Crystal, Symmetry, Method, Result
Ca2MoO6Ta, P21/c, r2SCAN+U, Ca RMS displacement per axis at 298 K 0.082 angstrom; Ta RMS displacement per axis at 298 K 0.053 angstrom; Mo RMS displacement per axis at 298 K 0.053 angstrom; O RMS displacement per axis at 298 K 0.080 angstrom
iridium oxide (IrO2), P42/mnm, DFT (r2SCAN), Ir RMS displacement per axis at 298 K 0.042 angstrom; O RMS displacement per axis at 298 K 0.063 angstrom
As2Rb2S6Zr, P-3, r2SCAN+rVV10, Rb RMS displacement per axis at 298 K 0.166 angstrom; Zr RMS displacement per axis at 298 K 0.109 angstrom; As RMS displacement per axis at 298 K 0.120 angstrom; S RMS displacement per axis at 298 K 0.142 angstrom
ordered In0.25Al0.75P, P-43m, DFT (r2SCAN), In RMS displacement per axis at 298 K 0.089 angstrom; Al RMS displacement per axis at 298 K 0.086 angstrom; P RMS displacement per axis at 298 K 0.082 angstrom
BaSr2Bi2, P-3m1, r2SCAN+rVV10, Ba RMS displacement per axis at 298 K 0.135 angstrom; Sr RMS displacement per axis at 298 K 0.138 angstrom; Bi RMS displacement per axis at 298 K 0.130 angstrom
La2ZnFeO6, R-3, r2SCAN+U, La RMS displacement per axis at 298 K 0.082 angstrom; Zn RMS displacement per axis at 298 K 0.068 angstrom; Fe RMS displacement per axis at 298 K 0.063 angstrom; O RMS displacement per axis at 298 K 0.112 angstrom
cesium hexachlorogermanate (Cs2GeCl6), Fm-3m, r2SCAN+rVV10, Cs RMS displacement per axis at 298 K 0.152 angstrom; Ge RMS displacement per axis at 298 K 0.132 angstrom; Cl RMS displacement per axis at 298 K 0.150 angstrom
Bi2MgSe4, R-3m, r2SCAN+rVV10, Bi RMS displacement per axis at 298 K 0.112 angstrom; Mg RMS displacement per axis at 298 K 0.116 angstrom; Se RMS displacement per axis at 298 K 0.106 angstrom
YRhSi, Pnma, DFT (r2SCAN), Y RMS displacement per axis at 298 K 0.075 angstrom; Rh RMS displacement per axis at 298 K 0.074 angstrom; Si RMS displacement per axis at 298 K 0.078 angstrom
Y2Si3O3N4, P-421m, DFT (r2SCAN), Y RMS displacement per axis at 298 K 0.069 angstrom; Si RMS displacement per axis at 298 K 0.056 angstrom; O RMS displacement per axis at 298 K 0.076 angstrom; N RMS displacement per axis at 298 K 0.077 angstrom
BBe2F2O3Tl, R32, DFT (r2SCAN), Tl RMS displacement per axis at 298 K 0.155 angstrom; Be RMS displacement per axis at 298 K 0.100 angstrom; B RMS displacement per axis at 298 K 0.094 angstrom; O RMS displacement per axis at 298 K 0.112 angstrom; F RMS displacement per axis at 298 K 0.158 angstrom
AgCr2Se4, Fd-3m, DFT (r2SCAN), Ag RMS displacement per axis at 298 K 0.115 angstrom; Cr RMS displacement per axis at 298 K 0.100 angstrom; Se RMS displacement per axis at 298 K 0.100 angstrom
AgBiCaSr, F-43m, r2SCAN+rVV10, Sr RMS displacement per axis at 298 K 0.120 angstrom; Ca RMS displacement per axis at 298 K 0.124 angstrom; Ag RMS displacement per axis at 298 K 0.172 angstrom; Bi RMS displacement per axis at 298 K 0.115 angstrom
H7Na3Ru, P42/mnm, DFT (r2SCAN), Na RMS displacement per axis at 298 K 0.155 angstrom; Ru RMS displacement per axis at 298 K 0.097 angstrom; H RMS displacement per axis at 298 K 0.192 angstrom
beta-brass (CuZn), -, DFT (r2SCAN), Cu RMS displacement per axis at 298 K 0.110 angstrom; Zn RMS displacement per axis at 298 K 0.102 angstrom
calcite-type AlBO3, R-3c, DFT (r2SCAN), Al RMS displacement per axis at 298 K 0.055 angstrom; B RMS displacement per axis at 298 K 0.058 angstrom; O RMS displacement per axis at 298 K 0.059 angstrom
CaCrO7P2, P-1, r2SCAN+U, Ca RMS displacement per axis at 298 K 0.097 angstrom; Cr RMS displacement per axis at 298 K 0.083 angstrom; P RMS displacement per axis at 298 K 0.073 angstrom; O RMS displacement per axis at 298 K 0.097 angstrom
magnesium hexafluoroantimonate (MgSb2F12), P-1, r2SCAN+rVV10, Mg RMS displacement per axis at 298 K 0.101 angstrom; Sb RMS displacement per axis at 298 K 0.095 angstrom; F RMS displacement per axis at 298 K 0.128 angstrom
O4VW, P-1, r2SCAN+U, V RMS displacement per axis at 298 K 0.059 angstrom; W RMS displacement per axis at 298 K 0.053 angstrom; O RMS displacement per axis at 298 K 0.072 angstrom
AgSe4Sr2Y, P2/m, r2SCAN+rVV10, Ag RMS displacement per axis at 298 K 0.274 angstrom; Sr RMS displacement per axis at 298 K 0.103 angstrom; Y RMS displacement per axis at 298 K 0.095 angstrom; Se RMS displacement per axis at 298 K 0.100 angstrom
L12 Ir3Zr, -, DFT (r2SCAN), Zr RMS displacement per axis at 298 K 0.054 angstrom; Ir RMS displacement per axis at 298 K 0.052 angstrom
ordered ScSe0.2S0.8, R-3m, DFT (r2SCAN), Sc RMS displacement per axis at 298 K 0.092 angstrom; Se RMS displacement per axis at 298 K 0.077 angstrom; S RMS displacement per axis at 298 K 0.076 angstrom
O6SrTeV, P-31c, DFT (r2SCAN), Sr RMS displacement per axis at 298 K 0.093 angstrom; V RMS displacement per axis at 298 K 0.080 angstrom; Te RMS displacement per axis at 298 K 0.074 angstrom; O RMS displacement per axis at 298 K 0.094 angstrom
Ba3FeO6Rh, R-3c, r2SCAN+U, Ba RMS displacement per axis at 298 K 0.079 angstrom; Fe RMS displacement per axis at 298 K 0.070 angstrom; Rh RMS displacement per axis at 298 K 0.060 angstrom; O RMS displacement per axis at 298 K 0.086 angstrom